Computed values

Calculations on CaPt3S4 (Pm-3n, No. 223) with DFT (r2SCAN) yield a G-modulus of 43 GPa and a modulus of elasticity of 116 GPa.

With DFT (r2SCAN), we obtain for Y2ZnSb4 (I-4m2, No. 119) (no spin) a G-modulus of 32 GPa and a modulus of elasticity of 81 GPa.

With DFT (PBE), we obtain for V2CrBC2 (Cmcm, No. 63) a G-modulus of 210 GPa and a modulus of elasticity of 511 GPa.

Calculations on C15 YIr2 (Fd-3m, No. 227) with DFT (r2SCAN) yield a G-modulus of 92 GPa and a modulus of elasticity of 241 GPa.